a single W adatom on Ta(110) with Zn in a quarter of its top layer was studied in r2SCAN+rVV10 (remark: the added element's arrangement is assumed), where its nearest Ta neighbor distance at the minimum-energy binding site equals 2.45 Å, its height above the topmost atom of the clean surface at the most stable adsorption site equals 1.38 Å, its Bader charge in the most favourable adsorption site equals -0.58 e and its absolute Hirshfeld spin moment of the adatom at its most stable site equals 0.00 μB.